transition-state theory on r²SCAN+rVV10 gives the reaction [C8H18O3P]* + Ru(tmm)(CO)3 → [C8H18O3P]Ru(tmm)(CO)2* + CO (Ru(tmm)(CO)3 = tricarbonyl(trimethylenemethane)ruthenium) at a full inhibitor layer of octylphosphonic acid (bound by OctPO3H2 + OH* → PC8H18O3* + H2O; 0.7 per nm²) on methylated a-SiO₂ (SiOCH model) with 2.8 Si-CH₃ and 1.4 OH per nm² (1.45 nm² surface unit cell, gas-phase pressure of 10 Pa) (remark: not checked against measurements; one patch of a glass that a learned potential made; the separated products may be too high; the slab may have a lower form; with estimated vibrations) a Arrhenius activation energy of desorption of the gaseous product (250 °C) of 0.18 eV, a log10 of the prefactor of desorption of the gaseous product in s⁻¹ (250 °C) of 14.0 and a log10 of the rate constant of desorption of the gaseous product in s⁻¹ (250 °C) of 12.3.